Simulation summary

Cu3Co3Te2O16 (P1); r2SCAN+U; mean Bader basin volume (Cu) 7.4 Å³; mean Bader basin volume (Co) 7.1 Å³; mean Bader basin volume (Te) 8.9 Å³; mean Bader basin volume (O) 12.0 Å³
CaMoSiO5 (C2/c); r2SCAN+U; mean Bader basin volume (Ca) 12.2 Å³; mean Bader basin volume (Mo) 10.5 Å³; mean Bader basin volume (Si) 2.8 Å³; mean Bader basin volume (O) 14.3 Å³
Ba2In6Ga3 (P-62m); r2SCAN; mean Bader basin volume (Ba) 29.2 Å³; mean Bader basin volume (In) 28.6 Å³; mean Bader basin volume (Ga) 25.1 Å³
PdAuBi (I4mm); r2SCAN; mean Bader basin volume (Pd) 18.2 Å³; mean Bader basin volume (Au) 21.2 Å³; mean Bader basin volume (Bi) 20.9 Å³
SrNi (R-3m); r2SCAN+rVV10; mean Bader basin volume (Sr) 33.8 Å³; mean Bader basin volume (Ni) 22.5 Å³
Cs3EuSb2O6 (P-3m1); r2SCAN; mean Bader basin volume (Cs) 34.4 Å³; mean Bader basin volume (Eu) 15.7 Å³; mean Bader basin volume (Sb) 28.2 Å³; mean Bader basin volume (O) 16.4 Å³
La4B4Cl5 (C2/m); r2SCAN; mean Bader basin volume (La) 22.7 Å³; mean Bader basin volume (B) 12.5 Å³; mean Bader basin volume (Cl) 29.6 Å³
Ca2Rh2As (C2/c); r2SCAN; mean Bader basin volume (Ca) 14.0 Å³; mean Bader basin volume (Rh) 25.1 Å³; mean Bader basin volume (As) 23.4 Å³
Ba2RhIr3Sb4 (P-4m2); r2SCAN; mean Bader basin volume (Ba) 24.2 Å³; mean Bader basin volume (Rh) 21.2 Å³; mean Bader basin volume (Ir) 24.7 Å³; mean Bader basin volume (Sb) 21.9 Å³
CaGa2SnO6 (R3); r2SCAN; mean Bader basin volume (Ca) 11.2 Å³; mean Bader basin volume (Ga) 7.3 Å³; mean Bader basin volume (Sn) 10.5 Å³; mean Bader basin volume (O) 12.6 Å³
Y2NbRuSi2 (P-4m2); r2SCAN; mean Bader basin volume (Y) 17.2 Å³; mean Bader basin volume (Nb) 14.8 Å³; mean Bader basin volume (Ru) 20.1 Å³; mean Bader basin volume (Si) 24.4 Å³
Y3IrPdAl2Sn2 (Amm2); r2SCAN; mean Bader basin volume (Y) 16.2 Å³; mean Bader basin volume (Ir) 33.7 Å³; mean Bader basin volume (Pd) 23.6 Å³; mean Bader basin volume (Al) 11.0 Å³; mean Bader basin volume (Sn) 33.9 Å³
Sr5LaMg6 (Immm); r2SCAN; mean Bader basin volume (Sr) 25.4 Å³; mean Bader basin volume (La) 36.7 Å³; mean Bader basin volume (Mg) 44.6 Å³
ScPt5Ga (P4/mmm); r2SCAN; mean Bader basin volume (Sc) 9.1 Å³; mean Bader basin volume (Pt) 18.7 Å³; mean Bader basin volume (Ga) 10.2 Å³
inverse perovskite Nd3PbN; r2SCAN+rVV10; mean Bader basin volume (Nd) 22.4 Å³; mean Bader basin volume (Pb) 43.0 Å³; mean Bader basin volume (N) 14.8 Å³
NaTl2Sc3F12 (R-3m); r2SCAN; mean Bader basin volume (Na) 9.6 Å³; mean Bader basin volume (Tl) 37.0 Å³; mean Bader basin volume (Sc) 8.0 Å³; mean Bader basin volume (F) 17.0 Å³
Ga12Al6Sn (R-3m); r2SCAN; mean Bader basin volume (Ga) 20.6 Å³; mean Bader basin volume (Al) 13.4 Å³; mean Bader basin volume (Sn) 27.1 Å³
CsBiZnTe3 (Cmcm); r2SCAN+rVV10; mean Bader basin volume (Cs) 39.3 Å³; mean Bader basin volume (Bi) 25.4 Å³; mean Bader basin volume (Zn) 16.9 Å³; mean Bader basin volume (Te) 45.5 Å³
Ba3SrPa2O9 (C2); r2SCAN; mean Bader basin volume (Ba) 24.9 Å³; mean Bader basin volume (Sr) 16.4 Å³; mean Bader basin volume (Pa) 15.7 Å³; mean Bader basin volume (O) 15.7 Å³
MgTi2O2(PO4)2 (Fdd2); r2SCAN; mean Bader basin volume (Mg) 5.2 Å³; mean Bader basin volume (Ti) 7.7 Å³; mean Bader basin volume (P) 2.8 Å³; mean Bader basin volume (O) 15.1 Å³
NiZn6 (Cmcm); r2SCAN; mean Bader basin volume (Ni) 13.1 Å³; mean Bader basin volume (Zn) 14.0 Å³
K3Sc3HfTe8 (R-3m); r2SCAN+rVV10; mean Bader basin volume (K) 22.5 Å³; mean Bader basin volume (Sc) 11.8 Å³; mean Bader basin volume (Hf) 15.2 Å³; mean Bader basin volume (Te) 46.9 Å³
La5GeSi2 (I4/mcm); r2SCAN; mean Bader basin volume (La) 27.0 Å³; mean Bader basin volume (Ge) 35.2 Å³; mean Bader basin volume (Si) 29.1 Å³
ScCoSn (P4/nmm); r2SCAN; mean Bader basin volume (Sc) 12.2 Å³; mean Bader basin volume (Co) 15.7 Å³; mean Bader basin volume (Sn) 29.9 Å³